| compound | symmetry | case | functional | remark | result |
|---|---|---|---|---|---|
| PdMoTiZr | F-43m, No. 216 | neutral Ti vacancy (V_Ti), 32-atom cell | r²SCAN | - | density of electronic states g(E) within roughly 0.4 eV on either side of the Fermi level 0.662 states/eV per atom |
| Hf3Se | I-4, No. 82 | (110) slab, 15.3 Å film | r²SCAN | doubtful: it includes the strain energy of another functional's geometry | specific surface energy 1.6 J/m² |